* Mo3WSi8 (space group Immm), +0.5% biaxial strain in the (010) plane: DFT (r2SCAN) lattice constant a 4.558 Å, lattice constant b 7.803 Å, lattice constant c 9.115 Å, density 7.135 g/cm³, mean distance to the nearest neighbour 2.584 Å, shortest distance from Si to its first shell of neighbours 2.567 Å